DFT-LDA predicts that K3In2I5 in No. 139 (remark: doubtful: it includes the strain energy of another functional's geometry) has a formation energy from the elements of -1.29 eV per atom.
hybrid DFT (HSE06) gives CdIn2PbO6 in No. 146 a formation energy from the elements of -1.25 eV per atom.
r2SCAN+D3(BJ) predicts that YAt3 in Cmcm has a formation energy from the elements of -1.62 eV per atom.
MACE-MPA-0+D3(BJ) (machine-learned potential) gives Sr2TaNbO7 in No. 8 a formation energy from the elements of -3.09 eV per atom.